DFT results

Within r²SCAN+rVV10, Bi₂Ga₃In₂ (space group C2/m, monoclinic) is found to have a Drude plasma energy ħΩ_p of 6.72 eV, a root-mean-square Fermi velocity of 10.1 ×10⁵ m/s, a λ × ρ_0 of 11.8 ×10⁻¹⁶ Ω m², a minimum plasma energy ħω_p of 5.58 eV, a maximum plasma energy ħω_p of 7.37 eV and a ρλ product along the best axis of 10.2 ×10⁻¹⁶ Ω m². Within r²SCAN+rVV10, C₂₀H₁₄ClNO₄ (space group P1̄, triclinic) is found to have a V_zz(N) of -4.15 ×10²¹ V/m², a η_Q(N) of 0.24, a magnitude of the N quadrupole coupling constant of 2.05 MHz, a frequency of the uppermost N NQR line of 1.66 MHz, a V_zz(Cl) of 34.9 ×10²¹ V/m² and a η_Q(Cl) of 0.10.